First-principles data

- Pca2_1 ZrO2 (111) slab in vacuum (2 cation layers), polar c axis, OH⁻ groups added to the positive face and H⁺ ions to the negative face, 1 of each per 46 Å² surface cell: r2SCAN+rVV10 (remark: not checked against measurements) relaxation of the metal-layer spacing d_1,2 compared with the bulk crystal (first layer on the positive side of the polarization) 0.2 %
- free-standing (111) slab of monoclinic (P21/c) HfO2 with 5 cation layers, clean surface, 1×2 supercell: r2SCAN+rVV10 (remark: this method missed its lab check) interlayer relaxation between cation layers 1 and 2 relative to the bulk (numbered from the surface, averaged over both faces) -0.3 %, interlayer relaxation between cation layers 2 and 3 relative to the bulk (numbered from the surface, averaged over both faces) 0.2 %
- free-standing (001) slab of monoclinic (P21/c) Hf0.5Zr0.5O2 with 6 cation layers, interleaved Hf and Zr planes, each face modified by 1 replacement(s) of one O with 2 Cl per 27 Å² cell: r2SCAN+rVV10 (remark: not checked against measurements) interlayer relaxation between cation layers 1 and 2 relative to the bulk (numbered from the surface with the higher vacuum level) -8.0 %, interlayer relaxation between cation layers 2 and 3 relative to the bulk (numbered from the surface with the higher vacuum level) -2.7 %, interlayer relaxation between cation layers 3 and 4 relative to the bulk (numbered from the surface with the higher vacuum level) -1.9 %, interlayer relaxation between cation layers 4 and 5 relative to the bulk (numbered from the surface with the higher vacuum level) -2.8 %, interlayer relaxation between cation layers 5 and 6 relative to the bulk (numbered from the surface with the higher vacuum level) -8.3 %